- ZnAlAsS (space group Pmn2_1): r²SCANh E_f -0.8 eV per atom
- Mn7PtN2 (space group P4/mmm): r²SCAN ρ_calc 7.99 g/cc, decomposition energy ΔEd (compound minus competing phases) 8 meV/atom, cohesive energy of the solid 4.27 eV per atom, DOS at the Fermi level 0.50 per eV per atom
- Ba3In2O6 (space group I4/mmm): the Bethe-Salpeter equation for an X-ray absorption spectrum (on r²SCAN's bands) (remark: at one of O's 2 sites) Bethe–Salpeter O 1s photoabsorption cross section at the lowest-energy peak 0.92 Mb
- tetragonal perovskite lead(II) titanate: AMSET without the carriers' screening of phonons (r²SCAN's bands fitted to HSE06's, with spin-orbit coupling) relative contribution of polar optical phonons to hole scattering in the pure crystal at 900 K 90 %, best-to-worst-axis S²σ ratio at 900 K from AMSET, at the hole concentration that maximises the best-axis S²σ 2.4, doping-optimised p-type AMSET power factor along the most favourable axis at 900 K 7.5 μW/(cm K²), σ (p = 10¹⁹ cm⁻³, 900 K, AMSET) 10 S/cm, AMSET-calculated mobility at 900 K for a hole concentration of 10¹⁹ cm⁻³ 6 cm²/Vs
- ZrPt (space group Cmcm): r²SCAN, from the Fermi surface mean plasma frequency 3.89 eV
- Ba2UAs3 (space group C2/m): r²SCAN E_f -1.3 eV per atom
- Ni2PtGa (space group P4/mmm): r²SCAN shear modulus of elasticity 91 GPa, Young modulus 239 GPa
- Zr6CN5 (space group C2/m): r²SCAN ρ(300 K) 17 micro-ohm cm
- TmRu (space group Pm-3m): r²SCAN ρ_calc 12.18 g/cc, decomposition energy ΔEd (compound minus competing phases) -8 meV/atom, DOS at the Fermi level 0.62 per eV per atom
- ThSbSe (space group P4/nmm): r²SCAN+rVV10 shear modulus of elasticity 41 GPa, Young modulus 107 GPa
- wolframite-type zinc tungsten oxide: HSE06, of the electrons alone, at long wavelengths Δn 0.141, index of refraction 2.107 [experiment: refractive index 2.19 (single crystal, at 633 nm)]
- ScPdZn (space group Cmcm): r²SCAN E_f -0.7 eV per atom
- MgMnFeTaO6 (space group R3): r²SCAN+U largest atomic magnetic moment 4.09 μB, ferromagnetic stabilization energy relative to the lowest competing magnetic order -89 meV per magnetic atom
- Li2Mg5Si4O14 (space group P-1), no spin: r²SCAN+U bulk modulus B0 87 GPa
- Ta2BC (space group Cmcm): the Boltzmann equation for a metal (r²SCAN, scaled by Ziman's formula, with PBEsol's spin-orbit correction) phonon-limited resistivity at 77 K from the Ziman formula (r2SCAN, including any spin-orbit correction) 5.56 micro-ohm cm
- Ru2TaGe (space group I4/mmm): r²SCAN (remark: the magnetic order is undecided) magnetization M 0.2 Bohr magnetons per atom
- lithium scandium bromide (space group C2): Boltzmann equation in r²SCAN mean relative spectral width of the phonon modes at 300 K from Boltzmann transport theory at the r²SCAN level 23.00 %
- LaAuO (space group P4/nmm): HSE06 calculated E_gap 0.4 eV
- CoAsS (space group P213), (221) surface, no spin: r²SCAN+rVV10 (remark: may be polar) E_surf 1.8 J m⁻²
- Ta4BTe8 (space group Pbam): r²SCAN+rVV10 ωp (E ∥ a) 0.78 eV, Drude plasma frequency for E ∥ b 0.96 eV, ωp (E ∥ c) 2.97 eV, largest principal value of the plasma frequency tensor 2.97 eV
- Zr4AuIn3 (space group P4/mmm): r²SCAN magnetization M 0.0 Bohr magnetons per atom
- PbCu2O2 (space group C2/c), temperature: 600, bands: hse06, carriers: holes, doping: 19: r²SCAN's bands fitted to HSE06's (with spin-orbit coupling) E_CBM − E_VBM of the bands used (HSE06+SOC) 1.57 eV
- NiAs-type titanium monoantimonide, (11-23) surface plane: r²SCAN electron work function 4.3 eV
- LaHf3N4 (space group P6_3/mmc): r²SCAN √⟨v_F²⟩ 6.51 10⁵ m/s, ωp (E ∥ a) 4.75 eV, Drude plasma frequency for E ∥ b 4.75 eV, ωp (E ∥ c) 5.74 eV